Computed values

We ran r2SCAN meta-GGA on Ge_As in barium arsenide (Ba₄As) (Pm3̄m, #221) (12.5% Ge) and found that its density of states within about 0.4 eV of the Fermi energy is 1.012 states/eV per atom.

When a (010) slab of calcium iron molybdenum oxide (Ca₂FeMoO₆) (P2₁/c, #14) (11.0 Å film) is calculated with DFT (PBEsol), the net magnetization is 0.40 μB/atom.

When Zn3As2O6 (P21/c) is calculated with TM (remark: doubtful: it includes the strain energy of another functional's geometry), the ΔH_f is -1.37 eV per atom.

When LaRhSn5 (P4/mmm) is calculated with optPBE-vdW, the density of states within about 0.4 eV of the Fermi energy is 0.516 states/eV per atom.

When a (101̄0) slab of titanium copper telluride (Ti₆CuTe₂) (P6̄2m, #189) (6.1 Å film) is calculated with r2SCAN+SOC, the computed bandgap is 0.00 eV.

When V_Te⁰ (4-fold site) in potassium telluride (K₂Te₅) (C2/m, #12) (28-atom cell) is calculated with HSE06 hybrid DFT, the computed largest E_g near the Fermi energy is 0.717 eV and the computed energy separation between the highest filled and lowest empty states is 0.000 eV.

When Ga_Al in purple plague (gold dialuminide) (1 in 16) is calculated with DFT (PBEsol), the substitution energy is 0.33 eV.

We ran HSE06 hybrid DFT on a (101̄1) slab of cobalt germanide (Co₅Ge₃) (P6₃/mcm, #193) (9.3 Å film) and found that its density of states within about 0.2 eV of the Fermi energy is 0.111 states/eV per atom, its spin polarization near the Fermi level is 88.81 % and its maximum spin magnetic moment on a single atom is 1.956 Bohr magnetons.

We ran PET-OMat-S (machine-learned potential) on a (110)-oriented ordered Zr₀.₆Ti₀.₄N surface (I4/mmm, #139) (8.9 Å film) and found that its surface formation energy is 1.06 J/m^2.

We ran DFT (PBEsol) on ordered Hf₃.₅Ti₀.₅Mo₃ (Pm, #6) and found that its mean atomic volume is 17.9 Å^3/atom.

When Ca2Pt3AlSi4 (C222) is calculated with rev-vdW-DF2, the density of states within about 0.4 eV of the Fermi energy is 0.360 states/eV per atom.

We ran r2SCAN+rVV10 on Te_Zr⁰ in zirconium palladium telluride (ZrPdTe₄) (P3̄m1, #164) (24-atom cell) and found that its density of states within about 0.4 eV of the Fermi energy is 0.386 states/eV per atom.

When a (101̄0)-oriented Ti₆N₂O surface (P3̄1m, #162) (17.8 Å film) is calculated with HISS, the WF is 2.89 eV.

When Pt₂PdSn₆ intermetallic (P3̄m1, #164) is calculated with HSE06 hybrid DFT, the computed bandgap is 0.00 eV.

We ran HSE12s on a (110) slab of Co₂PdAl₃ intermetallic (P4/mmm, #123) (5.9 Å film) and found that its density of states within about 0.2 eV of the Fermi energy is 0.267 states/eV per atom, its spin polarization near the Fermi level is -5.75 % and its maximum spin magnetic moment on a single atom is 1.850 Bohr magnetons.

When V_Ge⁰ (site 6 of 6) in Ge₆SSe₃Te₂ (P3m1, #156) (36-atom cell) is calculated with r2SCAN meta-GGA, the computed largest E_g near the Fermi energy is 0.758 eV and the computed energy separation between the highest filled and lowest empty states is 0.000 eV.

We ran HSE03 on the (110) surface of GaVO4 (Cmcm) (13.8 Å film) and found that its VBM depth below vacuum is 4.88 eV.

When a free-standing 2D crystal of manganese tin sulfide (Mn₂SnS₆) (C2/m, #12) (1 layer) is calculated with r2SCAN+rVV10, the CBM depth below vacuum is 5.58 eV.

We ran DFT (PBEsol) on CrIr₂Zn intermetallic (P4/mmm, #123) and found that its bulk modulus B is 268 GPa.

When a (100) slab of SrPtAuAl₅ intermetallic (Imm2, #44) (4.1 Å film) is calculated with r2SCAN meta-GGA, the surface formation energy is 1.22 J/m^2.

When Na4AgI5 (R-3m) is calculated with r2SCAN meta-GGA, the orientationally averaged effective hole mass (harmonic average) is 1.129 mₑ.

We ran r2SCAN+rVV10 on Pb substituting for Al (site 1 of 2) in D022 TiAl3 (I4/mmm) (1 in 27) and found that its density of states within about 0.4 eV of the Fermi energy is 0.399 states/eV per atom.

We ran DFT (PBEsol) on a thin (110)-oriented layer of Sc₃AuAl₂ intermetallic (about 10 Å thick, with Ga for the outermost Al) and found that its density of states within about 0.2 eV of the Fermi energy is 0.934 states/eV per atom.

We ran GAM on Nb5Cu (P4/mmm) and found that its computed bandgap is 0.00 eV.

When a (101̄0) slab of palladium tin telluride (Pd₆SnTe₂) (P6̄2m, #189) (19.3 Å film) is calculated with r2SCAN meta-GGA (remark: doubtful: it includes the strain energy of another functional's geometry), the surface formation energy is 0.67 J/m^2.

When a thin (001)-oriented layer of CaIrO₃ (calcium iridate) (about 10 Å thick, with Se for the outermost O) is calculated with DFT (PBEsol), the WF is 4.29 eV.

When BaPb₂BN₃ (P4/mmm, #123) is calculated with r2SCAN meta-GGA, the computed bandgap is 0.00 eV.

We ran HSE06 hybrid DFT on Fe_Ga in hafnium gold gallium nitride (Hf₄AuGaN₂) (P6̄m2, #187) (1 in 4) (remark: doubtful) and found that its substitution energy is 1.62 eV.

When Eu₂Ir₃Pt intermetallic (R3̄m, #166) is calculated with r2SCAN meta-GGA, the ΔH_f is -0.74 eV per atom.

When a (100)-oriented CuSbSe surface (Pmn2₁, #31) (3.8 Å film) is calculated with r2SCAN meta-GGA, the computed direct gap E_g,dir is 0.694 eV.

When the (100) surface of Ag2Ga2SSe3 (C2) (10.9 Å film) is calculated with HSE06 hybrid DFT, the VBM depth below vacuum is 6.75 eV.

When FeSi2 (Cmce) is calculated with DD-PBE0, the computed largest E_g near the Fermi energy is 0.985 eV and the computed energy separation between the highest filled and lowest empty states is 0.985 eV. When FeSi2 (Cmce) is measured, the band gap is 0.85 eV (β, direct, approximate).